Calculated properties

Crystal & Space group & System & Functional & Remark & Result \\
\hline
β-Si3N4(0001) with 6.0 NH2 and 6.0 NH per nm² & - & band of the symmetric Si-N stretch of NH bonded to two Si (mixed with the rock of CH3 bonded to Si; symmetric Si-C stretch of CH3 bonded to Si; one mode per cell) at the reacting site after the step N-H* + SiMe2(NMe2)2 → N-SiMe2(NMe2)* + HNMe2, 1.5 nm² cell & PBEsol & such values missed their lab check in r2SCAN+rVV10; the product may have lower forms; less sure, as it couples to atoms that were held & ω$_{harm}$ 686 cm^-1 \\
monoclinic HfO2 & P21/c & Si on Hf's site next to interstitial H, charge +1, C1 symmetry, local vibrational mode: the 6th highest of 6, a bend or wag of H across its bond to O & r²SCAN & may lie within the host's longitudinal optical band & harmonic vibrational wavenumber 842 cm^-1; ω$_{harm}$ (¹⁶O→¹⁸O, one O at 0.99 Å from defect H) 837 cm^-1 \\
α-quartz SiO2(10-10) with 7.6 vicinal silanols per nm² & - & band of the torsion of OH bonded to Si (mixed with the motion of the slab's own bonds; skeletal bend at Si bonded to four O; 5 modes per cell), 1.3 nm² cell & rev-vdW-DF2 & such values missed their lab check in r2SCAN+rVV10; less sure, as it couples to atoms that were held & harmonic freq. (intensity-weighted avg.) 791 cm^-1 \\
(2×1)-reconstructed Si(100) surface with each dimer atom capped by a single H & - & band of the twist of CH2 bonded to C and Si (mixed with the rock of CH3 bonded to C; the lower in wavenumber of 2 such; one mode per cell) at the reacting site after the step Si-H* + Si(nPr)Cl3 → Si-Si(nPr)Cl2* + HCl, 1.2 nm² cell & r2SCAN+rVV10 & the product may have lower forms & ω$_{harm}$ 1001 cm^-1; vibrational wavenumber in the harmonic approximation with hydrogen exchanged for deuterium 733 cm^-1 \\